At the DFT (r2SCAN) level, a crystalline Hf$_3$W gate on a-HfO$_2$, with 2 interfacial O atoms per nm² (remark: a learned potential made the glass) shows a vacuum work function of the separated metal slab of 3.566 eV and a W$_{sep}$ (unrelaxed) of 3.548 J/m².

At the DFT (r2SCAN) level, CaZr on amorphous ZrO2 (remark: a learned potential made the glass) shows a vacuum work function of the separated metal slab of 2.966 eV and a W$_{sep}$ (unrelaxed) of 3.605 J/m².

At the DFT (r2SCAN) level, largely disordered Zr3Cu on amorphous ZrO2 (remark: a learned potential made the glass) shows a vacuum work function of the separated metal slab of 3.439 eV and a W$_{sep}$ (unrelaxed) of 4.220 J/m².

According to DFT (r2SCAN), a Ti$_3$Y gate on a-ZrO$_2$ (remark: a learned potential made the glass) has a vacuum work function of the separated metal slab of 3.217 eV and a W$_{sep}$ (unrelaxed) of 4.540 J/m².

At the DFT (r2SCAN) level, a Co$_3$Al gate on a-Al$_2$O$_3$ (remark: a learned potential made the glass) shows a vacuum work function of the separated metal slab of 4.274 eV and a W$_{sep}$ (unrelaxed) of 1.628 J/m².

According to DFT (r2SCAN), a largely disordered Al$_3$Ca gate on a-HfO$_2$ (remark: a learned potential made the glass) has a vacuum work function of the separated metal slab of 3.087 eV and a W$_{sep}$ (unrelaxed) of 2.300 J/m².

At the DFT (r2SCAN) level, crystalline Ti3VC4 on amorphous Al2O3 with 4.5 O/nm² between them (remark: a learned potential made the glass) shows a vacuum work function of the separated metal slab of 4.617 eV.

According to DFT (r2SCAN), a crystalline Ir$_3$W gate on a-HfO$_2$ (remark: a learned potential made the glass) has a vacuum work function of the separated metal slab of 5.210 eV and a W$_{sep}$ (unrelaxed) of 2.583 J/m².

According to DFT (r2SCAN), crystalline Pt3Ti on amorphous HfSiO4 with 7 O/nm² between them (remark: a learned potential made the glass) has a vacuum work function of the separated metal slab of 5.710 eV and a W$_{sep}$ (unrelaxed) of 2.371 J/m².

According to DFT (r2SCAN), a BaCu gate on a-ZrO$_2$ (remark: a learned potential made the glass) has a vacuum work function of the separated metal slab of 2.344 eV and a W$_{sep}$ (unrelaxed) of 2.530 J/m².

According to DFT (r2SCAN), crystalline VZrN2 on amorphous Al2O3 with 7 O/nm² between them (remark: a learned potential made the glass) has a vacuum work function of the separated metal slab of 5.205 eV.

According to DFT (r2SCAN), a largely disordered HfPb gate on a-HfO$_2$ (remark: a learned potential made the glass) has a vacuum work function of the separated metal slab of 3.784 eV and a W$_{sep}$ (unrelaxed) of 2.345 J/m².

At the DFT (r2SCAN) level, HfTa on amorphous ZrO2 (remark: a learned potential made the glass) shows a vacuum work function of the separated metal slab of 3.665 eV and a W$_{sep}$ (unrelaxed) of 4.203 J/m².

According to DFT (r2SCAN), largely disordered BeIr on amorphous Al2O3 with 4.5 O/nm² between them (remark: a learned potential made the glass) has a vacuum work function of the separated metal slab of 4.958 eV.

According to DFT (r2SCAN), a crystalline MoAlN$_2$ gate on a-HfO$_2$ (remark: a learned potential made the glass) has a vacuum work function of the separated metal slab of 3.031 eV and a W$_{sep}$ (unrelaxed) of 2.702 J/m².

According to DFT (r2SCAN), Co3V on amorphous HfO2 (remark: a learned potential made the glass) has a vacuum work function of the separated metal slab of 4.211 eV and a W$_{sep}$ (unrelaxed) of 2.458 J/m².

At the DFT (r2SCAN) level, a crystalline VN gate on a-Al$_2$O$_3$, with 7 interfacial O atoms per nm² (remark: a learned potential made the glass) shows a vacuum work function of the separated metal slab of 6.493 eV.

According to DFT (r2SCAN), a largely disordered AuCa gate on a-HfO$_2$ (remark: a learned potential made the glass) has a vacuum work function of the separated metal slab of 2.837 eV and a W$_{sep}$ (unrelaxed) of 2.564 J/m².

At the DFT (r2SCAN) level, a crystalline Ti$_3$Rh gate on a-HfO$_2$, with 4.5 interfacial O atoms per nm² (remark: a learned potential made the glass) shows a vacuum work function of the separated metal slab of 4.250 eV and a W$_{sep}$ (unrelaxed) of 4.411 J/m².

At the DFT (r2SCAN) level, crystalline ScVN2 on amorphous HfO2 with 7 O/nm² between them (remark: a learned potential made the glass) shows a vacuum work function of the separated metal slab of 4.829 eV.

According to DFT (r2SCAN), a crystalline HfC gate on a-HfO$_2$, with 7 interfacial O atoms per nm² (remark: a learned potential made the glass) has a vacuum work function of the separated metal slab of 5.096 eV.

According to DFT (r2SCAN), crystalline HfNbC2 on amorphous ZrO2 with 7 O/nm² between them (remark: a learned potential made the glass) has a vacuum work function of the separated metal slab of 5.550 eV.

At the DFT (r2SCAN) level, a Zr$_3$Pt gate on a-ZrO$_2$ (remark: a learned potential made the glass) shows a vacuum work function of the separated metal slab of 3.415 eV and a W$_{sep}$ (unrelaxed) of 4.097 J/m².

According to DFT (r2SCAN), Zn3Al on amorphous Al2O3 (remark: a learned potential made the glass) has a vacuum work function of the separated metal slab of 4.179 eV and a W$_{sep}$ (unrelaxed) of 0.865 J/m².